Computed values

CdZnAl$_4$O$_8$ [#216] (at 20 GPa) was studied in PET-MAD-S 1.6 (machine-learned potential), where its atomic volume equals 9.1 Å^3/atom.
PtP$_2$ [#164] was studied in PBE (remark: doubtful), where its mean Fermi velocity ⟨v$_F$⟩ equals 9.167 10⁵ m/s.
TiO$_2$ [#154] (-1.2% biaxial strain in the (11-20) plane) was studied in PBEsol (remark: doubtful), where its directionally averaged hole effective mass (harmonic mean) equals 1.650 m_e. Experimentally, unstrained TiO2 (anatase, I41/amd) has a hole mass of 0.8 m_e.
Within PET-OMAD-S (machine-learned potential), Sr$_2$HfSnO$_6$ [#123] (at 4 GPa) is found to have an atomic volume of 13.2 Å^3/atom.
Within LDA, ReSSe [#187] (remark: doubtful: it includes the strain energy of another functional's geometry) is found to have an E$_f$ of -0.29 eV per atom.
ZrTa$_3$Si$_4$ [#25] (at 6 GPa) was studied in PBEsol, where its longest Ta bond length in the first coordination shell equals 2.984 Å and its volume strain ε$_V$ equals -4.728 %.
Within PBE, CaTiMoO$_6$ [#149] (+2% uniaxial strain along [0001], other dimensions held) is found to have a total energy per atom referenced to zero strain of 1.644 meV/atom and a σ (uniaxial, tension positive) of 2.008 GPa.
Within PBE+U, Eu$_2$Ag$_2$Ge$_3$ [#63] is found to have a total magnetic moment per atom of 2.02 Bohr magnetons per atom.
ZrHfO4 [P21/m] was studied in PBE (remark: doubtful: it includes the strain energy of another functional's geometry), where its E$_f$ equals -3.48 eV per atom.
Pd$_2$Ag$_7$Cu$_3$Sn$_4$ [#6] (-2.4% uniaxial strain along [001]) was studied in SCAN, where its calculated energy band gap equals 0.00 eV.
A nanosheet of GeS (+1.2% uniaxial strain in its plane, at right angles to a shortest lattice vector) was studied in PBEsol (remark: doubtful), where its b-axis lattice constant equals 4.081 Å.
LiInO$_2$ [#141] (+2% uniaxial strain along [001], other dimensions held) was studied in LDA, where its total energy per atom referenced to zero strain equals 0.875 meV/atom and its σ (uniaxial, tension positive) equals 1.767 GPa.
Within PET-OMAD-S (machine-learned potential), TaVN$_2$ [#187] (+2% biaxial strain in the (0001) plane, other dimensions held) is found to have a total energy per atom referenced to zero strain of 16.66 meV/atom and an average in-plane stress (tensile positive) of 13.39 GPa.
M-type LuTaO$_4$ [#15] was studied in PBE (remark: doubtful: it includes the strain energy of another functional's geometry), where its E$_f$ equals -3.18 eV per atom.
Within PET-OMat-S (machine-learned potential), YRe$_2$SiC [#63] (-0.75% uniaxial strain along [100]) is found to have an atomic volume of 15.7 Å^3/atom.
A nanosheet of TiSiTe was studied in PBEsol, where its lowest optical phonon frequency at Γ (imaginary shown as negative) equals 70.08 cm⁻¹.
A nanosheet of AsI$_3$ (+1% biaxial strain in its plane) was studied in PBEsol, where its average nearest-neighbour interatomic distance equals 2.849 Å, its thickness d from the bottommost to the topmost atom equals 3.305 Å, its minimum distance from As to its nearest neighbors equals 2.849 Å and its longest As bond length in the first coordination shell equals 2.849 Å.
A nanosheet of Bi$_4$Sb$_2$Te$_9$ (+1% biaxial strain in its plane) was studied in PBE+D3, where its calculated energy band gap equals 0.73 eV.
Nd$_2$Zn$_3$Tl$_3$ [#47] was studied in PET-OMat-S (machine-learned potential), where its G$_{VRH}$ equals 21.73 GPa, its Hill-averaged Young's modulus equals 56.92 GPa, its ν (Hill average) equals 0.310, its isotropic aggregate V$_P$ equals 2.916 km s⁻¹, its v$_t$ (polycrystal) equals 1.531 km s⁻¹ and its Debye temperature from elastic wave velocities equals 175.3 K.
CdZrN2 [R-3m] was studied in revTPSS, where its electron band mass equals 0.82 m_e.
alpha-quartz GeO2 [P3221] was studied in GW (G0W0 from PBE), where its calculated energy band gap equals 5.71 eV. In experiments on it, the band gap is 6.6 eV (hexagonal, quartz type).
Within PBEsol, zinc-blende HgSe [#216] (+1.2% biaxial strain in the (001) plane) is found to have a calculated energy band gap of 0.00 eV. In experiments on unstrained HgSe (F-43m), the band gap is 0.0 eV (zero-gap material).
Within PET-OMat-S (machine-learned potential), ordered W$_{0.75}$Mo$_{0.25}$O$_3$ [#75] (-3% biaxial strain in the (100) plane, other dimensions held) (remark: without LO-TO splitting) is found to have a top zone-centre optical mode of 1051 cm⁻¹.
Within GLLB-SC, Ba$_2$ZnMoO$_6$ [#225] is found to have a calculated energy band gap of 4.01 eV.